Simulation summary

CrGe (chromium monogermanide) (space group P2₁3), (001) plane strained biaxially by +1.5% by MACE-MPA-0 (machine-learned potential) → lowest optical phonon at the zone centre (negative if imaginary) 105.0 cm⁻¹
VSi₂ (vanadium disilicide) (space group Fddd) by DFT (PBEsol) → lowest optical phonon at the zone centre (negative if imaginary) 201.7 cm⁻¹
Sr3Ga2SnGe (space group Imm2) by DFT (r2SCAN) → lowest optical phonon at the zone centre (negative if imaginary) 54.36 cm⁻¹
IrTa₃ (space group Pm3̄n) by hybrid DFT (HSE06) → lowest optical phonon at the zone centre (negative if imaginary) 96.90 cm⁻¹
Y3ScIr4 (space group P4/mmm) by DFT (PBEsol) → lowest optical phonon at the zone centre (negative if imaginary) 53.44 cm⁻¹
BiSSc (space group P4/nmm) by PET-OMat-S (machine-learned potential) → lowest optical phonon at the zone centre (negative if imaginary) -86.09 cm⁻¹
La₂MgY (space group P4/mmm) by PET-OMAD-S (machine-learned potential) (remark: doubtful: it relaxed to a cell whose proportions differ from the given one's by over 8%) → lowest optical phonon at the zone centre (negative if imaginary) -81.66 cm⁻¹
beta-ethanedioic acid, pressure: 3 GPa by MACE-MPA-0+D3(BJ) (machine-learned potential) (remark: doubtful: it relaxed to a cell whose proportions differ from the given one's by over 8%) → lowest optical phonon at the zone centre (negative if imaginary) 34.73 cm⁻¹
Al₆As₅Sb (space group P3m1) by GFN1-xTB (tight binding) → lowest optical phonon at the zone centre (negative if imaginary) -31.54 cm⁻¹
CuRuSi₂Sr (space group I4̄m2) by DFT (PBEsol) → lowest optical phonon at the zone centre (negative if imaginary) 145.5 cm⁻¹, resistivity from phonons at 300 K (in the basal plane) 26.14 μΩ cm, resistivity from phonons at 300 K (along c) 42.45 μΩ cm, electron-phonon coupling constant λ 0.435, electrons' mean free path at 300 K 4.593 nm
MoRe8 (space group I4/mmm) by PET-OMat-S (machine-learned potential) → lowest optical phonon at the zone centre (negative if imaginary) -117.5 cm⁻¹
C₃Ta₂Ti₂ (space group C2/m), lattice parameters set to Cr₂Ta₂C₃ values by DFT (PBEsol) → lowest optical phonon at the zone centre (negative if imaginary) 145.6 cm⁻¹
AgBaGeZn₂ (space group I4mm) by DFT (PBEsol) → lowest optical phonon at the zone centre (negative if imaginary) 66.57 cm⁻¹
CoGe₄Mn₂RuY₂ (space group C222) by DFT (r2SCAN) → lowest optical phonon at the zone centre (negative if imaginary) 62.33 cm⁻¹
CsNaS₄Ta₂ (space group P3̄m1) by DFT (PBEsol) → lowest optical phonon at the zone centre (negative if imaginary) 40.32 cm⁻¹
ZrNi6Al (space group P4/mmm) by DFT (PBEsol) → lowest optical phonon at the zone centre (negative if imaginary) 143.5 cm⁻¹